Computed values

pyrite-type PdSe2 by LDA -> N(E) within ~0.4 eV of E_F 0.580 states/eV per atom
SnGe2Te3 in P4/mmm, at 6 GPa by PBEsol -> atomic volume 25.2 Å3/atom